{"formula": "BaCuSi", "sg": "P4/nmm, no. 129", "xc": "HSE12+SOC", "theoretical band-gap energy [eV]": 0.00}
{"formula": "Ga7AlP2Sb6", "sg": "Cm", "case": "Sn substituting for Ga (site 4 of 7), 1 in 21", "xc": "r2SCAN", "substitution energy [eV]": 0.84}
{"formula": "Ba4Ag2O", "sg": "P21/m, no. 11", "xc": "r2SCAN", "average volume per atom [A^3/atom]": 39.8}
{"formula": "Ga4TeSeS2", "case": "Br substituting for Se in a sheet, 1 in 4", "xc": "r2SCAN", "a-axis lattice constant [Å]": 3.802, "unit-cell edge length b [Å]": 6.536, "out-of-plane distance between the outermost atoms [Å]": 5.029, "⟨d⟩ from the doped site to its 3 NNs [Å]": 2.692, "relative change in area per atom [%]": 1.614}
{"formula": "Bi3GaO6", "sg": "P21/c", "case": "(001) surface, 8.1 Å film", "xc": "HISS+SOC", "theoretical lowest direct bandgap [eV]": 3.644}
{"formula": "Rb2Cd2OSe2", "sg": "C2/m", "case": "(010) surface, 6.4 Å film", "xc": "PBEsol", "surface formation energy [J/m^2]": 0.42}
{"formula": "LaFeF6", "sg": "Fm-3m, no. 225", "case": "(001) facet, 12.8 Å thick layer", "xc": "HSE06", "ionization energy [eV]": 9.01}
{"formula": "CaAgF3", "sg": "R3c, no. 161", "case": "(11-20) facet, 5.9 Å thick layer", "xc": "SevenNet-l3i5 (machine-learned potential)", "surface formation energy [J/m^2]": 0.33}
{"formula": "calcium-intercalated graphite (CaC6)", "case": "(10-10) facet, 3.7 Å thick layer", "xc": "v2-sregTM", "average DOS within approximately ±0.2 eV of the Fermi level [states/eV per atom]": 0.119}
{"formula": "CsBeF3", "sg": "P212121, no. 19", "case": "(001) facet, 12.9 Å thick layer", "xc": "TASK", "remark": "doubtful: the result may have an error that comes from the set-up or the analysis", "theoretical band-gap energy [eV]": 7.64}
{"formula": "TiNb2CN2", "sg": "I4/mmm, no. 139", "case": "(110) facet, 6.5 Å thick layer", "xc": "r²SCAN+SOC", "remark": "doubtful: it includes the strain energy of another functional's geometry", "surface formation energy [J/m^2]": 1.64}
{"formula": "HfCu2", "sg": "P6/mmm, no. 191", "case": "(11-20) facet, 12.7 Å thick layer", "xc": "LDA", "electron work function [eV]": 4.52}